Calculated properties

r2SCAN predicts that HfPd6Cu5 [Cmmm] has a density of states at the Fermi level with spin-orbit coupling of 0.33 per eV per atom. r2SCAN predicts that V2CoRh5 [Pbam] has an electric field gradient (EFG) Vzz at vanadium nuclei of -0.42 ×10²¹ V/m², an EFG asymmetry parameter η at the V site of 0.22, an unsigned quadrupole coupling constant (QCC) of V of 0.534 MHz, a highest zero-field quadrupole resonance frequency of the V nuclei of 0.114 MHz, an electric field gradient (EFG) Vzz at cobalt nuclei of -3.16 ×10²¹ V/m² and an EFG asymmetry parameter η at the Co site of 0.22. r2SCAN predicts that KAl(SO4)2 (aluminum potassium sulfate) [C2/m] has an electric field gradient (EFG) Vzz at potassium nuclei of -1.49 ×10²¹ V/m², an EFG asymmetry parameter η at the K site of 0.21, an unsigned quadrupole coupling constant (QCC) of K of 2.17 MHz, a highest zero-field quadrupole resonance frequency of the K nuclei of 1.09 MHz, an electric field gradient (EFG) Vzz at aluminum nuclei of 0.48 ×10²¹ V/m² and an EFG asymmetry parameter η at the Al site of 0.60. r2SCAN predicts that La2Cu2Ga [Immm] has an absorption cross section per unit volume of a small sphere in water from 400 to 700 nm of 20 μm²/μm³ and an absorption cross section per unit volume of a small sphere in water from 700 to 1350 nm of 4.4 μm²/μm³.